First-principles data

When Na4BiNiO6 (space group C2) is calculated with r2SCAN+U, the atomic volume is 11.7 A^3/atom.